Calculated properties

We ran DFT (LDA) on rutile TiO2 ((110) film at -3% biaxial strain, space group C2/m, the ideal rutile cell's axes a ≤ b, single domain at 0 K and fixed strain) (remark: the same calculation in r2SCAN+rVV10 missed its lab check; functionals give different space groups; undoped rutile TiO2 comes out much too soft) and found that its orientationally averaged static dielectric constant is 75.1, its out-of-plane static dielectric constant is 77.3, its static relative permittivity along the a axis is 55.2, its static permittivity in the b direction is 66.3 and its c-axis static dielectric constant is 104.
We ran DFT (LDA) on m-phase ZrO2 with P21/c symmetry (-3% biaxial strain relative to the polar phase's (101) plane, lowest-energy orientation for this phase) (remark: not checked against measurements; the monoclinic phase is strongly distorted) and found that its tr(ε^S)/3 (static, relative) is 23.0, its static permittivity normal to the film (at fixed strain, with its long axis at about 45° to the film's normal, its twofold axis in the film's plane and the normal within its acute angle) is 21.8, its mean electronic dielectric constant is 5.30, its lowest principal static dielectric constant at constant strain is 17.9, its second-largest principal static permittivity at constant strain is 21.1 and its highest principal static k value at fixed strain is 30.1.
When polar Pca2₁ Hf0.5Zr0.5O2 with cation-site fractions of 6.25% Sc and 3.12% W (zero stress, one Zr15Hf14Sc2WO64 special quasirandom structure (SQS)) is calculated with r2SCAN+rVV10, the tr(ε^S)/3 (static, relative) is 23.6, the εa at fixed strain (static, long axis) is 20.5, the constant-strain static dielectric constant, b-axis component is 25.5 and the static dielectric constant along the polar c axis at fixed strain is 24.7.
We ran r2SCAN+rVV10 on Mg-doped m-Hf0.5Zr0.5O2 (P21/c), 3.12 cat% Mg, with 1.56% compensating O vacancies (polar-phase (111) in-plane lattice, ε∥ = 0%, this phase in its lowest-energy epitaxial orientation, single quasirandom Zr16Hf15MgO63 supercell) (remark: not checked against measurements; the monoclinic phase is strongly distorted) and found that its tr(ε^S)/3 (static, relative) is 27.3, its clamped out-of-plane static permittivity, long axis ≈55° and twofold axis ≈55° from the film normal, normal within its acute angle is 22.6, its mean electronic dielectric constant is 4.66, its lowest principal static dielectric constant at constant strain is 16.5, its second-largest principal static permittivity at constant strain is 23.4 and its highest principal static k value at fixed strain is 42.1.